Simulation summary

strontium iron arsenide (SrFe<sub>2</sub>As<sub>2</sub>) [I4/mmm]
functional: HSE06+D3
calculated band gap: 0.17 eV